Within PBE, ordered Hf0.5Zr0.5O2 (Pmma, No. 51) (superlattice period 2 + 2) is found to have a static permittivity of 15. Experimentally, Hf0.5Zr0.5O2 (alloy, mixed orthorhombic/tetragonal) has a static permittivity of 36 (298 K, 10 nm ALD film, oxygen-rich (10 s ozone dose), 1 kHz, zero bias, small-signal capacitance).
Within MACE-MPA-0 (machine-learned potential), MoWSi2C4 (P3m1, No. 156) (superlattice period 1 + 1) is found to have a volume of 12 Å³ per atom.
Within PET-MAD-S 1.6+D3(BJ) (machine-learned potential), Zn2GeS4 (I-42m) is found to have an energy of formation of -0.8 eV per atom.
Cd2ZnS2Te (Imm2, No. 44) was studied in Stillinger-Weber (force field), where its volume equals 26 Å³ per atom.
ferroelectric LiNbO3 was studied in PBE, where its lattice constant a equals 5.183 Å, its lattice constant c equals 14.00 Å, its density equals 4.523 g/cm³, its mean distance to the nearest neighbour equals 1.923 Å and its mean distance from Li to its 6 nearest neighbours equals 2.171 Å. Experimentally, it has a = 5.147, c = 13.862 Å (hexagonal) and a density of 4.64 g/cm³ (298 K).
Within PBE+D3(BJ), TaSnSe4 (P2/m) is found to have a mean distance from Se to its 3 nearest neighbours of 2.682 Å.
Within PBE, HfTiN (Cmmm) (1 + 1 superlattice) is found to have a density of states within about 0.4 eV of the Fermi level of 0.489 states/eV per atom.
Within LDA, a nanosheet of VTe2 (bilayer, 180° twist, Te above a hollow site) is found to have a work function of 5.3 eV.